1. Al diffusion along the Σ19 (116)[1-10] symmetric tilt grain boundary in bcc Mo: DFT (PBEsol) (remark: the same calculation in r2SCAN missed its lab check) segregation energy from its most stable site in bulk Mo (negative if bound) -0.59 eV